[optB88-vdW//r2SCAN+rVV10] bare Cu(111), reaction Ru(EtCp)(dmpd) → Ru(dmpd)* + EtCp* (Ru(EtCp)(dmpd) = (2,4-dimethylpentadienyl)(ethylcyclopentadienyl)ruthenium) at a full inhibitor layer of butanethiol (bound by BuSH → C4H9S* + ½ H2; 6.1 per nm²), 1.48 nm² cell (remark: not checked against measurements; a surface atom is drawn up, over an unknown barrier; from a constrained structure, not a true saddle; its electronic state is in doubt): saddle-point energy relative to the isolated reactants = 3.33 eV, transition-state energy relative to the adsorbed state = 3.93 eV, TS energy on the inhibited surface relative to that on the uninhibited surface, each at its best site = 2.99 eV